formula & space group & system & method & remark & surface energy [J m⁻²] \\
\hline
KBa$_3$Ti$_2$Nb$_2$O$_{12}$ & P$\bar{4}$m2 & (102)-oriented surface & DFT (r2SCAN) & - & 1.04 \\
K$_5$InSe$_4$ & Pbca & (110)-oriented surface & r2SCAN+rVV10 & perhaps lowered by a distortion & 0.24 \\
AgAlSnSe$_4$ & I$\bar{4}$ & (100)-oriented surface & r2SCAN+rVV10 & - & 0.68 \\
PdScTe & Pnma & (210)-oriented surface & DFT (r2SCAN) & - & 0.33 \\